First-principles data

[HSE] CuGeNO (Pmc21), (010) face, film 20.2 angstroms in thickness: valence band maximum below the vacuum level = 6.18 eV
[r2SCAN+SOC] TaNbSn (I4mm), (100) face, film 3.5 angstroms in thickness (remark: doubtful): near-Fermi-level density of states (DOS, window half-width ≈ 0.2 eV) = 0.619 states/eV per atom
[HSE] Sc2PdAg (Fm-3m), (110) surface, 4.7 Å film (remark: doubtful: it includes the strain energy of another functional's geometry): specific surface energy = 1.15 J/m²
[r2SCAN0] zircon-type LuVO4 (I41/amd), Te substituting for V, 1 in 8: theoretical largest energy gap near the Fermi level = 2.877 eV, theoretical ε(lowest unoccupied) − ε(highest occupied) = 2.812 eV, M_tot per cell = 1 μB, maximum local spin moment = 0.172 μB [experiment: undoped LuVO4 (I41/amd): band gap 3.8 eV (single crystal)]
[HSE] ordered Sc0.5Al0.5N, (001) film, ~8 Å thick ({100} of the parent cubic lattice), outermost Sc replaced by Y: valence band maximum below the vacuum level = 1.88 eV
[GGA-PBEsol] In2Ga5P3Sb4 (P1), Mg substituting for Ga (site 3 of 5), 1 in 15: theoretical ε(lowest unoccupied) − ε(highest occupied) = 0.000 eV
[MACE-MPA-0 (machine-learned potential)] TaNb2 (I4/mmm): E_f = 0.00 eV/atom
[PBEsol+D3] ordered BiI2.5Br0.5 (P1): electron band mass = 0.57 m0
[HSE06+D3] NiO2 (P63mc), sheet, thickness of 4 layers: conduction band minimum below the vacuum level = 6.84 eV
[DFT-LDA] Li2InGaS4 (I-4), Ge substituting for In, 1 in 4 (remark: doubtful: it includes the strain energy of another functional's geometry): substitutional energy = 1.63 eV
[MACE-MPA-0 (machine-learned potential)] TiNiAl2 (P4/mmm): cell volume per atom = 14.0 A^3/atom
[HSE] BaRhIrSn2 (P4/nmm), (100) face, film 6.9 angstroms in thickness: near-Fermi-level density of states (DOS, window half-width ≈ 0.2 eV) = 0.464 states/eV per atom
[r2SCAN+rVV10] HgPH3 (P21/m), sheet, thickness of 2 layers: conduction band minimum below the vacuum level = 2.82 eV
[PBEsol+DMFT] VRhNiZn (P4mm), (110) face, film 5.7 angstroms in thickness: largest long-lived d-shell local moment in the paramagnetic state = 0.466 μB, highest instantaneous on-site magnetic moment of the d electrons = 1.992 μB, QP mass enhancement = 1.366
[LAK] NbIrCuAl (F-43m), (110) face, film 8.7 angstroms in thickness: WF = 4.53 eV
[HSE] Al7P2As5 (Cm), neutral As vacancy (site 4 of 5), 42-atom cell, from the pure elements (remark: doubtful: it includes the strain energy of another functional's geometry): defect formation enthalpy ΔH_f = 4.49 eV
[GGA-PBEsol] Mg2LaAg (F-43m), K incorporated on the La sublattice (KLa), on 1 of 8 sublattice sites: near-Fermi-level density of states (DOS, window half-width ≈ 0.4 eV) = 0.623 states/eV per atom
[HSE] Ba5CrN5 (C2/m), Na incorporated on the Ba sublattice (NaBa) (site 2 of 4), on 1 of 20 sublattice sites: theoretical largest energy gap near the Fermi level = 0.207 eV, theoretical ε(lowest unoccupied) − ε(highest occupied) = 0.058 eV, M_tot per cell = 1 μB, maximum local spin moment = 0.012 μB
[rev-vdW-DF2] Mn3Si (Fm-3m), Rh incorporated on the Si sublattice (RhSi), 25% Rh-doped (remark: doubtful: the result may owe much to the strain of another method's geometry): near-Fermi-level density of states (DOS, window half-width ≈ 0.4 eV) = 1.203 states/eV per atom, spin polarisation in the vicinity of the Fermi level = 42.90 %, M_tot per cell = 1.378 μB, maximum local spin moment = 2.818 μB
[r²SCAN] Co4CuSe8 (F-43m), (001) face, film 4.9 angstroms in thickness: WF = 5.10 eV
[optB88-vdW] Sc2Pt2Ga (Immm), (100) face, film 6.3 angstroms in thickness: near-Fermi-level density of states (DOS, window half-width ≈ 0.2 eV) = 0.787 states/eV per atom
[HSE] La2PdCuGe2 (P-6m2), (11-20) face, film 6.4 angstroms in thickness (remark: doubtful: it includes the strain energy of another functional's geometry): specific surface energy = 1.28 J/m²
[rev-vdW-DF2] CaSn4Se6, (100) film, roughly 9 angstroms thick, using the ordered phase's crystallographic axes, outermost selenium atoms replaced by sulfur: near-Fermi-level density of states (DOS, window half-width ≈ 0.2 eV) = 0.483 states/eV per atom
[PET-OMat-S (machine-learned potential)] CuMnGaS3 (P1): cell volume per atom = 19.9 A^3/atom
[r²SCAN] CoPt2Ni3 (Cm), (010) surface, 6.6 Å film: WF = 4.61 eV
[AM05] B2 VRu (Pm-3m), Hf incorporated on the vanadium sublattice (Hf_V), on 1 of 16 sublattice sites (remark: doubtful: it includes the strain energy of another functional's geometry): substitutional energy = -0.48 eV
[HSE] CsPdBr3 (C2/m), (010) face, film 16.1 angstroms in thickness: valence band maximum below the vacuum level = 7.13 eV
[SevenNet-0 (machine-learned potential)] Nb2Mn3Al (P63/mmc): cell volume per atom = 14.0 A^3/atom
[optB86b-vdW] CuIn, (10-10) film, ≈11-Å-thick layer: near-Fermi-level density of states (DOS, window half-width ≈ 0.2 eV) = 0.425 states/eV per atom
[SevenNet-l3i5 (machine-learned potential)] Zr2Rh2Ag (P4/mbm): lowest zone-centre optic mode frequency (negative when imaginary) = 49.47 cm^-1
[r²SCAN] YZr2N3 (P-3m1), Sc incorporated on the Zr sublattice (ScZr), on 1 of 8 sublattice sites: cell length a = 3.294 Å, lattice parameter c = 8.124 Å, mean distance between the dopant and its 6 nearest neighbours = 2.297 Å, volume change per atom = -0.415 %
[PBEsol+U] CaNi4O8 (R-3m), P substituting for O (site 2 of 2), 12.5% P (remark: doubtful: the cells may differ in a second way, such as a distortion that only some of them made, so their differences needn't come from the stated change): theoretical largest energy gap near the Fermi level = 0.269 eV, theoretical ε(lowest unoccupied) − ε(highest occupied) = 0.269 eV